Calculated properties

According to ωB97M-V//ωB97X-D3(BJ), the polar dissociation of an isolated AlF(NH2) molecule to AlF⁺ and NH2⁻ by electron impact (remark: not checked against measurements) has a thermochemical reaction threshold ΔE(0 K) of 11.24 eV.
According to PBE0-D3(BJ)//ωB97X-D3(BJ), the gas-phase dissociative electron attachment e⁻ + AlMe3(CO) → AlMe2(CO) + CH3⁻ (remark: not checked against measurements) has a thermochemical reaction threshold ΔE(0 K) of 2.86 eV.